Calculated properties

zinc-blende SiGe (space group F-43m), Mn on Si's site, an ordered alloy, charge +1, spin 1, about Td symmetry, nucleus: Mn with 4 Ge at 2.51 Å, part of the defect and with the most spin by hybrid DFT (HSE06) (remark: transition-metal guests' couplings missed their lab check; may be spin-contaminated; the orbital term is left out, and may be large) -> principal ⁵⁵Mn hyperfine value (smallest in size) -65.0 MHz, principal ⁵⁵Mn hyperfine value (middle in size) -65.0 MHz, principal ⁵⁵Mn hyperfine value (largest in size) -65.0 MHz, core-polarization part of the isotropic ⁵⁵Mn hyperfine coupling -518 MHz